C (carbon) (Fd-3m), C–Si defect pair (C_i–Si_C), charge +1, spin 1/2, about Cs symmetry, nucleus: C with 3 C at 1.52 to 1.53 Å and 1 Si at 1.76 Å, 4.04 Å from the atom with the most spin by DD-PBE0 on HSE06 geometries → carbon-13 contact hyperfine coupling 19.9 MHz, b(¹³C) (where A∥ = a + 2b) 2.99 MHz, net unpaired spin inside the atomic Voronoi polyhedron 0.022 electrons
4H-silicon carbide (P6_3mc), Pt on the Si site, 4H polytype, charge -1, spin 3/2, on the hexagonal site of Si, about C3v symmetry, nucleus: C with 3 Si at 1.84 Å and 1 Pt at 2.07 Å, 2.07 Å from the atom with the most spin, mean of 3 alike by PBEsol on HSE06 geometries → carbon-13 contact hyperfine coupling 5.36 MHz, b(¹³C) (where A∥ = a + 2b) 5.94 MHz, net unpaired spin inside the atomic Voronoi polyhedron 0.271 electrons